Simulation summary

(111)-oriented silicon in which every top surface atom carries one H atom, etch step (*Si)3SiH + NF2(g) → (*Si)3Si• + NHF2(g) (NF2• taking H), simulation cell of 1.15 nm²
functional: HSE06-D3(BJ)//r²SCAN+rVV10 with a CCSD(T) cluster correction
remark: not checked against measurements
ΔE_ads prior to reaction (< 0 when bound): -0.09 eV
ΣE(isolated products) − ΣE(isolated reactants): 0.13 eV
final-state energy relative to the separated reactants (products still adsorbed): -0.03 eV
E_des of the gaseous product: 0.16 eV

α-cristobalite SiO2(101) with 4.9 F per nm², ligand transfer F* + SnCl2 → Cl* + SnFCl, which hands Cl to a top Si atom (originally bonded to 3 O and 1 F), 1.63 nm² cell
functional: ωB97M-V//r²SCAN+rVV10
remark: not checked against measurements
ΔE_ads before reaction (negative if bound): -0.57 eV
energy change of reaction, separated reactants to products after desorption: 0.75 eV
E(adsorbed products) − E(separated reactants): 0.20 eV
energy change on desorption of the gaseous product: 0.55 eV

chlorine-passivated germanium (001) surface with 2×1 periodicity, reaction GeH4(g) + Cl* → GeH3* + HCl(g) (exchange with a surface group; the two bonds swap partners) at a surface Ge atom, A = 2.56 nm² per surface cell
functional: ωB97M-V//r²SCAN+rVV10
remark: not checked against measurements
adsorption energy of the reactant before it reacts (negative values mean binding): -0.16 eV
energy change on going from the separated reactants to the separated products: -0.06 eV
reaction energy excluding product desorption (separated reactants to adsorbed products): -0.21 eV
ΔE_des of the gaseous product: 0.15 eV